[mBEEF] Ca₂MgPd₂(100) surface [Immm, no. 71], 8.6 Å thick film (remark: doubtful: it includes the strain energy of another functional's geometry): γ_surf = 0.91 J/m^2